DFT results

tetragonal ZrHfSrBaO6 in P4_2/mmc by DFT (PBE) (remark: doubtful: it includes the strain energy of another functional's geometry) => formation energy -3.32 eV per atom
orthorhombic Ti2ZrHf2N5 in Imm2 by revTPSS (remark: doubtful: it includes the strain energy of another functional's geometry) => formation energy -1.81 eV per atom